First-principles data

r²SCAN+D4 predicts that Ge4Te5 [P-3m1] has a magnetic moment of 0.00 μB per atom. r²SCAN+rVV10 predicts that the Bi2O5S (11-1) surface [P1] (remark: a learned potential puts a cut that couldn't be used 0.10 J/m² lower; the crystal distorts in a learned potential) has a semilocal electron affinity of 4.35 eV and a semilocal ionisation energy of 6.79 eV. r²SCAN predicts that RbScF4 [Cmc21] has a density of 3.29 g/cm³, an energy above competing phases of 18 meV/atom and a cohesive energy of 5.26 eV/atom. HSEsol predicts that Zn7Cd4Mg4GeSe16 [I-4] has a formation energy of -0.88 eV per atom. r²SCAN predicts that YV3O6 [C2/m] has a largest atomic moment of 1.40 μB, a magnetisation of 0.00 T and a lead of parallel spins over the best other order of -77 meV per magnetic atom. GGA-PBEsol gives Th4Al2N3 [P-3m1] a shear modulus of 48 GPa and a Young's modulus of 127 GPa. HSE gives Ti2ZrPb3O9 [Pmm2] a calculated band gap of 3.40 eV. r²SCAN+rVV10 gives the WTl2O4 (100) surface [P2_12_12_1] (remark: perhaps lowered by a distortion) a surface energy of 0.31 J/m². r²SCAN predicts that the neutral oxygen vacancy in ordered Ga0.5Al0.5BO3 [Cc] has a change of the net moment by a vacancy of 0.00 μB. r²SCAN+rVV10 predicts that RuHg7Mg8Se8S8 [Cm] has a volume of 25.4 Å³ per atom. r²SCAN gives L21 SnTiRh2 a formation energy of -0.70 eV per atom. r²SCAN gives the TiGeSi (151) surface [Cmcm] a work function of 4.47 eV. r²SCAN gives Ca6Sc15Th2HfO32 [Pm] an energy above competing phases of 88 meV/atom. r²SCAN gives the Al4Ni3Mn (111) surface [P4/mmm] a work function of 4.53 eV. r²SCAN gives the IrCoSi2 (010) surface [P2_1/m] (no spin) a surface energy of 2.10 J/m². r²SCAN gives WZr3Sc4N8 [R-3m] a formation energy of -1.86 eV per atom.